[r2SCAN+rVV10] lanthanum-doped ZrO2, monoclinic P21/c polymorph, 6.25% cation-site substitution, 1.56% of O sites vacant as compensation, εxx = εyy = +2% referred to the polar phase's (001) plane, this phase's own lowest-energy orientation, one SQS realization, Zr30La2O63: mean in-plane stress (positive if tensile) = -0.2 GPa
[r2SCAN+rVV10] La+Nb co-substituted ZrO2 with the tetragonal P42/nmc structure (cation-site fractions: 6.25% La, 6.25% Nb), εxx = εyy = 0% referred to the polar phase's (001) plane, this phase's own lowest-energy orientation, one SQS realization, Zr28La2Nb2O64: mean in-plane stress (positive if tensile) = 1.0 GPa